At the hybrid DFT (HSE06) level, Ag2GeTeO6 (R3) (remark: without LO-TO splitting) shows a highest optical phonon frequency at Γ of 715 cm⁻¹.